Calculated properties

We ran PBEsol on cubic BaO₃Pb (Pm3̄m) (remark: doubtful) and found that its density of states within about 0.2 eV of the Fermi energy is 0.144 states/eV per atom.